Calculated properties

Within r2SCAN on HSE06 geometries, a pair made of a F-on-O substitution and an As-on-Si substitution in alpha-quartz SiO₂ (space group P3₂21, no. 154) (charge +1, spin 1/2, about C1 symmetry, nucleus: O with 1 Si at 1.66 Å and 1 As at 1.69 Å, 1.69 Å from the atom with the most spin) (remark: this charge is never the stable one; in a test radical the isotropic part was over 25% off the all-electron value) is found to have an isotropic ¹⁷O hyperfine coupling a of -52.4 MHz and an axial ¹⁷O hyperfine coupling b (A∥ = a + 2b) of -26.4 MHz.
Within PBEsol on HSE06 geometries, a Ru-on-Hf substitution in monoclinic HfO₂ (charge 0, spin 1, about C1 symmetry, nucleus: O with 1 Ru at 1.92 Å and 2 Hf at 2.07 to 2.16 Å, 1.92 Å from the atom with the most spin) is found to have an isotropic ¹⁷O hyperfine coupling a of -2.31 MHz, an axial ¹⁷O hyperfine coupling b (A∥ = a + 2b) of -6.47 MHz, a quadrupole coupling eQVzz/h of ¹⁷O of -3.97 MHz and a net spin on the atom (in its Voronoi cell) of 0.125 electrons.